DFT results

cubic BiCaO6RaSc (space group F-43m) by WC (remark: doubtful) -> mh* (harmonic average over directions) 1.203 m0
trigonal CrO8RbS2 (space group P-3), on the lattice of KCrS2O8 by r2SCAN meta-GGA -> largest atomic spin magnetic moment 2.840 μ_B
triclinic Ca2LaO6Ru (space group P-1) by MACE-MPA-0+D3(BJ) (machine-learned potential) (remark: doubtful) -> heat of formation -2.59 eV/atom
orthorhombic CCr2N3Zr2 (space group Imm2), spins ferromagnetic by vdW-DF-C09 (remark: doubtful: it includes the strain energy of another functional's geometry) -> heat of formation -1.09 eV/atom
monoclinic C2Ge13Si (space group Cm), -1% uniaxial strain along [001] by r2SCAN meta-GGA -> distance from Si to its farthest first-shell neighbor 2.414 angstrom, mean lateral strain ε_lat 0.193 %
Rh4AgCu (space group Amm2), on the lattice of Co4AgCu by r2SCAN meta-GGA -> average distance from each atom to its closest neighbor 2.542 angstrom, mean bond length between the Rh site and its 12 nearest neighbours 2.578 angstrom
tetragonal CoCu4Ni5 (space group P4/mmm), -0.8% uniaxial strain along [100] by r2SCAN meta-GGA -> largest atomic spin magnetic moment 1.960 μ_B
triclinic C4H6N4O3Se2 (space group P-1), -1.6% biaxial strain in the (100) plane by HSE06+D3(BJ) -> calculated electronic band gap 4.26 eV
hexagonal C2SiTi3 (space group P63/mmc) by r2SCAN meta-GGA -> cell parameter a 3.067 angstrom, lattice parameter c 17.69 angstrom, density ρ 4.511 g/cm^3, average distance from each atom to its closest neighbor 2.205 angstrom, d_min(Ti–first shell) 2.087 angstrom, distance from Ti to its farthest first-shell neighbor 2.186 angstrom [experimental value: a = 3.07, c = 17.67 Å, density 4.52 g/cm³ (theoretical density from lattice parameters)]
hexagonal CePtSi (space group P63/mmc), on the lattice of CeNiSi by DFT (PBEsol) -> B0 192 GPa
ZrMnTe4 (space group P-3m1) by MGGAC -> density of states within about 0.2 eV of the Fermi energy 0.348 states/eV per atom, DOS spin polarization near EF 61.81 %, largest atomic spin magnetic moment 3.745 μ_B
monoclinic Hf2Se6Ti (space group C2/m), +1% uniaxial strain along [010], other dimensions held by HSE06+D3 -> average distance from each atom to its closest neighbor 2.600 angstrom, d_min(Se–first shell) 2.555 angstrom, distance from Se to its farthest first-shell neighbor 2.670 angstrom
LaZnAl (space group P63mc), on the lattice of LaZnIn by BLYP -> density of states within about 0.2 eV of the Fermi energy 0.211 states/eV per atom
monoclinic Mg3SSe3Sn (space group Cm) by DFT (PBEsol) -> heat of formation -1.05 eV/atom
LaLuGeN2O2 (space group P3m1) by MACE-MPA-0 (machine-learned potential) (remark: doubtful: the cell is unstable against strain in DFT) -> G_VRH 18.24 GPa, polycrystalline Young's modulus (Hill) 51.86 GPa, elastic stiffness coefficient c11 144.7 GPa, elastic stiffness coefficient c12 86.29 GPa, elastic stiffness coefficient c13 73.99 GPa, elastic stiffness coefficient c33 260.1 GPa
Fe3Co4Pd (space group Pm), -1.5% biaxial strain in the (001) plane by EAM (force field) -> V/N 11.6 Å3/atom
rhombohedral C4Hf5Se (space group R-3m) by r2SCAN meta-GGA -> calculated electronic band gap 0.00 eV
CrCo3S4 (space group P-43m), +2% biaxial strain in the (001) plane by HSE06 hybrid DFT -> calculated electronic band gap 0.00 eV
rhombohedral BaF6Rh (space group R-3m) by SevenNet-0 (machine-learned potential) -> heat of formation -2.45 eV/atom
rhombohedral PbSSnTe (space group R3m) by r2SCAN meta-GGA -> conduction-band effective mass 0.13 m0
trigonal Fe7Ni2 (space group P-3m1) by r2SCAN meta-GGA -> lowest optical phonon frequency at Γ (imaginary shown as negative) 140.2 cm⁻¹
MgZrIrIn (space group F-43m) by RPA@r²SCAN -> heat of formation -0.54 eV/atom
monoclinic AlAuSe4Sn (space group C2), C2 order by DFT (PBEsol) -> heat of formation -0.37 eV/atom
CsBe4As2P (space group C2/m) by DFT (PBEsol) (remark: doubtful: it relaxed to a cell whose proportions differ from the given one's by over 8%) -> heat of formation -0.22 eV/atom